At the DD-PBE0 on r²SCAN geometries level, interstitial Ir in a-SiCN:H with 21 at.% H (q = +1, midgap Fermi level, mean over the most stable site in each supercell) (remark: not checked against measurements; the glass is a bond-switching model; the guest binds to a flaw of the glass in some cells) shows an E_sol (ref. free Ir atom) of -6.75 eV.
At the RPBE//rev-vdW-DF2 level, the reaction SiFI* → SiF* + I* on Si-terminated Mo5Si3(110) (remark: not checked against measurements) shows a reaction energy with each species adsorbed separately of -0.42 eV.